We ran HSE06 on a film with its surfaces parallel to the (100) planes of Mg₃Hf₂TiN₆ (about 13 Å thick (on the ordered crystal's own axes), with Mn for the outermost Mg) and found that its density of states within about 0.2 eV of the Fermi energy is 0.048 states/eV per atom, its spin polarisation in the vicinity of the Fermi level is 31.30 % and its highest spin moment of any atom is 4.137 Bohr magnetons.
We ran r2SCAN on the (001) surface of Ta₅NbMo₆ (space group #71) (6.8 Å film) and found that its density of states within about 0.2 eV of the Fermi energy is 1.018 states/eV per atom.
We ran r2SCAN on the Pt_{Pd} defect in Pd₂NiZn (space group #225) (1 in 16) (remark: doubtful: the cells may be in different spin or electronic states, so their differences needn't come from the stated change) and found that its density of states within about 0.4 eV of the Fermi energy is 0.646 states/eV per atom, its spin polarisation in the vicinity of the Fermi level is -65.41 %, its total spin magnetic moment of the cell is 7.495 Bohr magnetons and its highest spin moment of any atom is 0.967 Bohr magnetons.
We ran r2SCAN on the neutral V_{In} defect in InGaAl₂S₆ (space group #15) (40-atom cell) and found that its average outward breathing displacement of the defect's nearest neighbours is 0.373 angstrom and its max. displacement of host atoms is 0.819 angstrom.
When a film with its surfaces parallel to the (010) planes of TiPt₂ (about 8 Å thick, with Ag for the outermost Pt) is calculated with HSE06 (remark: doubtful), the work function φ is 4.07 eV.
When Sc3CoAg2 (space group Cmmm) is calculated with TM (remark: doubtful: it includes the strain energy of another functional's geometry), the E_f is -0.22 eV atom⁻¹.
We ran PBEsol on the (010) surface of K₂HSBr (space group #11) (9.6 Å film) and found that its E_vac − E_VBM is 4.87 eV.
When the Ge_{As} defect in InGaAsSb (space group #99) (1 in 8) is calculated with LDA, the density of states within about 0.4 eV of the Fermi energy is 0.407 states/eV per atom.
When a vanadium dopant on a Si site in wurtz-stannite Cu₂CdSiS₄ (1 in 4) is calculated with HSE06, the calculated energy of the lowest unoccupied state relative to the highest occupied state is 1.273 eV, the total spin magnetic moment of the cell is 1 Bohr magnetons and the highest spin moment of any atom is 1.117 Bohr magnetons.
When Sn3Te2S2 (space group C2/m) is calculated with PBEsol (remark: without LO-TO splitting), the highest Γ-point phonon frequency is 242 1/cm.
When the Bi_{Sn} defect (site 1 of 5) in Sn₅Ge₁₁ (space group #8) (1 in 15) is calculated with HSE06 (remark: doubtful), the density of states within about 0.4 eV of the Fermi energy is 0.114 states/eV per atom.
When SrAuSbSe3 (space group P21/m) is calculated with r²SCAN+SOC, the density of states within about 0.4 eV of the Fermi energy is 0.085 states/eV per atom.
When the Pd_{Ir} defect (site 1 of 3) in Y₂Ir₄CoSi₃ (space group #115) (1 in 16) is calculated with r2SCAN, the unit cell dimension a is 4.081 angstrom, the unit cell dimension c is 9.940 angstrom, the average distance from the dopant site to its 4 nearest neighbors is 2.472 angstrom and the relative change in mean atomic volume is 0.163 %.
When the Nb_{Ta} defect (site 4 of 4) in a sheet of Ta₄WSe₁₀ (1 in 8) is calculated with r²SCAN+SOC (remark: doubtful: it includes the strain energy of another functional's geometry), the substitutional energy is -0.18 eV.
When a film with its surfaces parallel to the (110) planes of indium antimonide (InSb) (about 8 Å thick, with N for the outermost Sb) is calculated with r2SCAN, the work function φ is 4.45 eV.
When YAgZrS₄ (space group #74) is calculated with r2SCAN, the threshold energy for strong absorption (10 per micrometer) is 2.402 eV, the R(589 nm) is 28.40 %, the refractive index at a wavelength of 589 nm is 3.266, the imaginary part of the refractive index at 589 nm is 0.215, the refractive index at a wavelength of 193 nm is 2.181 and the imaginary part of the refractive index at 193 nm is 1.609.
When the (11-20) surface of CsCrVCl₆ (space group #149) (9.3 Å film) is calculated with PBEsol, the E_vac − E_VBM is 4.75 eV.
We ran r2SCAN on FeCo₅Ni₆ (space group #71) and found that its density of states within about 0.4 eV of the Fermi energy is 0.746 states/eV per atom, its spin polarisation in the vicinity of the Fermi level is -64.30 % and its highest spin moment of any atom is 3.051 Bohr magnetons.
When the K_{Ba} defect in BaCaPtAl (space group #160) (1 in 7) is calculated with MS1 (remark: doubtful: it includes the strain energy of another functional's geometry), the substitutional energy is 0.68 eV.
When hexagonal close-packed barium is calculated with LDA, the density of states within about 0.2 eV of the Fermi energy is 1.422 states/eV per atom and the average electron speed at the Fermi level is 3.002 10⁵ m/s.
We ran LDA on NaNiO2 (space group Pmmn) and found that its density of states within about 0.2 eV of the Fermi energy is 0.276 states/eV per atom.
We ran PBEsol on a neutral Ag vacancy (site 3 of 3) in Pd2Ag5 (space group C2/m) (28-atom cell, Ag-rich) and found that its formation energy is 1.28 eV.
We ran r2SCAN on the (100) surface of barium thioaluminate (BaAl₂S₄) (space group #125) (3.8 Å film) and found that its surface energy is 0.30 J m⁻².
We ran r²SCANh on Ba₂UMnS₅O (space group #107) (remark: doubtful) and found that its calculated electronic band gap is 1.26 eV.